DFT results

* Ba2PdPaS5 (Cmc21): r2SCAN+rVV10 states at Fermi level with spin-orbit coupling 0.26 per eV per atom
* tetragonal F6 Li1 Mn1 Tl2 (I4/mmm): r2SCAN+U volume 14.1 Å³/atom